Calculations on the band of the Si-O stretch of O bonded to Hf and Si (mixed with the Hf-O stretch of O bonded to Hf and Si; one mode per cell) at the reacting site after the step O-HfI3* + H → O-HfI2* + HI (earlier: HfI4 binds at O-H and loses I as HI) on SiO2(101) (α-cristobalite, 4.9 single silanols/nm²) (supercell cross-section 1.6 nm²) with r²SCAN+rVV10 (remark: such values missed their lab check in r2SCAN+rVV10; the product may have lower forms) yield a harmonic frequency of 1028 cm^-1 and a harmonic wavenumber with deuterium substituted for hydrogen of 1031 cm^-1.